{"formula": "clean Ru(0001)", "case": "bis(ethylcyclopentadienyl)ruthenium adsorbed on a full inhibitor layer of 1,3-diisopropylimidazol-2-ylidene (bound by IiPr → C9H15N2* + ½ H2; 1.9 per nm²), less one molecule per cell,, cell footprint 1.57 nm², gas pressure set to 10 Pa", "xc": "transition-state theory on rev-vdW-DF2//r2SCAN+rVV10", "remark": "not checked against measurements; with estimated vibrations", "log10(θ) at adsorption-desorption equilibrium for the intact molecule, 250 °C, reactions ignored": -7.1}
{"formula": "bare TiN(100)", "case": "Mo(CO)6 adsorbed on a full inhibitor layer of butanal (bound by butanal → C4H7O* + ½ H2; 5.6 per nm²), less one molecule per cell,, 1.78 nm² cell", "xc": "transition-state theory on r2SCAN+rVV10", "remark": "not checked against measurements; with estimated vibrations", "Arrhenius activation energy of molecular desorption at 250 °C [eV]": 0.45, "log10 of the prefactor of molecular desorption in s⁻¹ at 250 °C": 16.4, "decadic logarithm of the molecular desorption rate constant in s⁻¹ at 150 °C": 11.0, "decadic logarithm of the molecular desorption rate constant in s⁻¹ at 250 °C": 12.0, "decadic logarithm of the molecular desorption rate constant in s⁻¹ at 350 °C": 12.7}